In2GaTe3 (P-3m1), +2% biaxial strain parallel to (0001), zero out-of-plane strain by r²SCAN (remark: doubtful) => intraband plasma frequency ωp (E ∥ c) 4.732 eV, total energy per atom referenced to zero strain 6.861 meV per atom
ZrNbSe4 (I-4m2), uniaxial strain ∥ [001]: -1.5% by r²SCAN (remark: doubtful) => intraband plasma frequency ωp (E ∥ c) 1.788 eV
Ca2YZn3 (P4/mmm) by r²SCAN (remark: doubtful) => intraband plasma frequency ωp (E ∥ c) 4.204 eV
Ba2Zn3 (P-3m1) by r²SCAN (remark: doubtful) => intraband plasma frequency ωp (E ∥ c) 2.509 eV, c-axis resistivity–mean free path product 28.03 10⁻¹⁶ Ω m²
MoRu (P4/nmm) by r²SCAN (remark: doubtful) => intraband plasma frequency ωp (E ∥ c) 3.909 eV, c-axis resistivity–mean free path product 13.67 10⁻¹⁶ Ω m²
ordered Ba0.5Ca0.5ZnAg (P-3m1) by r²SCAN (remark: doubtful) => intraband plasma frequency ωp (E ∥ c) 2.334 eV, c-axis resistivity–mean free path product 38.77 10⁻¹⁶ Ω m²
Y2Ru3Ni (R-3m) by r²SCAN (remark: doubtful: two programs disagree under PBEsol) => intraband plasma frequency ωp (E ∥ c) 1.289 eV, c-axis resistivity–mean free path product 124.1 10⁻¹⁶ Ω m²
La2InCuSi2 (P-6m2) by PBEsol (remark: doubtful) => intraband plasma frequency ωp (E ∥ c) 1.653 eV
BaPd2Si (R-3m), constrained to the BaPd2Ga lattice by PBEsol (remark: doubtful) => intraband plasma frequency ωp (E ∥ c) 1.808 eV
delafossite PtCoO2 by r²SCAN (remark: doubtful: two programs disagree under PBEsol) => intraband plasma frequency ωp (E ∥ c) 0.121 eV, c-axis resistivity–mean free path product 35100 10⁻¹⁶ Ω m²
Ba2CuN2 (I4/mmm) by PBEsol (remark: doubtful: two programs disagree under PBEsol) => intraband plasma frequency ωp (E ∥ c) 0.311 eV, c-axis resistivity–mean free path product 1629 10⁻¹⁶ Ω m²
TaZn (P4/mmm) by r2SCAN+SOC (remark: doubtful) => intraband plasma frequency ωp (E ∥ c) 3.684 eV
BaAu2Sn (R-3m) by PBEsol (remark: doubtful) => intraband plasma frequency ωp (E ∥ c) 1.840 eV
Ni2CuAl (I4/mmm) by PBEsol => intraband plasma frequency ωp (E ∥ c) 7.697 eV, bulk resistivity × MFP, directional mean 9.590 10⁻¹⁶ Ω m², bulk resistivity × MFP, basal plane 13.78 10⁻¹⁶ Ω m², c-axis resistivity–mean free path product 5.964 10⁻¹⁶ Ω m², energy relative to the P4/mmm phase 12.51 meV per atom, VRH Poisson's ratio 0.313
SrLiO2 (P4/mmm) by PBEsol (remark: doubtful) => intraband plasma frequency ωp (E ∥ c) 0.713 eV, c-axis resistivity–mean free path product 128.0 10⁻¹⁶ Ω m²
ZrPtPdZn (I-4m2) by r²SCAN (remark: doubtful: two programs disagree under PBEsol) => intraband plasma frequency ωp (E ∥ c) 1.361 eV, c-axis resistivity–mean free path product 77.46 10⁻¹⁶ Ω m²
TiAgCu (I4mm), on the lattice of ZrAgCu by r²SCAN => intraband plasma frequency ωp (E ∥ c) 2.658 eV, bulk resistivity × MFP, directional mean 18.71 10⁻¹⁶ Ω m², bulk resistivity × MFP, basal plane 16.61 10⁻¹⁶ Ω m², c-axis resistivity–mean free path product 25.05 10⁻¹⁶ Ω m²
Al5Si (P-62m) by PBEsol (remark: doubtful) => intraband plasma frequency ωp (E ∥ c) 11.76 eV, c-axis resistivity–mean free path product 5.115 10⁻¹⁶ Ω m²
In2NAs (P3m1) by r²SCAN (remark: doubtful) => intraband plasma frequency ωp (E ∥ c) 1.595 eV
Sr2AuAl (R3m) by PBEsol (remark: doubtful) => intraband plasma frequency ωp (E ∥ c) 3.213 eV
RuPtAl2 (Pmmm) by PBEsol => intraband plasma frequency ωp (E ∥ c) 4.630 eV, bulk resistivity × MFP, directional mean 15.77 10⁻¹⁶ Ω m², bulk resistivity × MFP, basal plane 13.76 10⁻¹⁶ Ω m², c-axis resistivity–mean free path product 22.29 10⁻¹⁶ Ω m², VRH Poisson's ratio 0.300, polycrystalline P-wave velocity 5.696 km s⁻¹
LaNi2Mg (R-3m), constrained to the LaNi2In lattice by r²SCAN (remark: doubtful) => intraband plasma frequency ωp (E ∥ c) 2.480 eV
Y2Ni2Te (P-6m2) by r²SCAN (remark: doubtful: two programs disagree under PBEsol) => intraband plasma frequency ωp (E ∥ c) 1.214 eV
CaRhNiGa2 (I-4m2) by PBEsol (remark: doubtful) => intraband plasma frequency ωp (E ∥ c) 5.265 eV, c-axis resistivity–mean free path product 11.57 10⁻¹⁶ Ω m²